First-principles data

ordered Ta0.2Nb0.8Ru (space group P4/m); PET-OMAD-S (machine-learned potential); shear modulus (Hill average): 53.27 GPa; Young's modulus (Hill average): 148.8 GPa; elastic constant C11: 310.5 GPa; elastic constant C12: 230.8 GPa; elastic constant C13: 179.5 GPa; elastic constant C33: 360.7 GPa
Ti2TaNb8 (space group C2/m); PET-OMat-S (machine-learned potential); shear modulus (Hill average): 16.30 GPa; Young's modulus (Hill average): 47.21 GPa; Poisson's ratio (Hill average): 0.448; longitudinal speed of sound in a polycrystal: 4.523 km/s; transverse speed of sound in a polycrystal: 1.384 km/s; elastic Debye temperature: 178.8 K
intermetallic Sc5Ru4Au (space group P4/mmm); PET-MAD-S 1.6 (machine-learned potential); shear modulus (Hill average): 57.68 GPa; Young's modulus (Hill average): 149.8 GPa; elastic constant C11: 238.8 GPa; elastic constant C12: 61.82 GPa; elastic constant C13: 71.20 GPa; elastic constant C33: 226.8 GPa
LaY5As6 (space group C2/m); SevenNet-0 (machine-learned potential); shear modulus (Hill average): 33.16 GPa; Young's modulus (Hill average): 86.17 GPa; Poisson's ratio (Hill average): 0.299; longitudinal speed of sound in a polycrystal: 4.558 km/s; transverse speed of sound in a polycrystal: 2.440 km/s; elastic Debye temperature: 275.1 K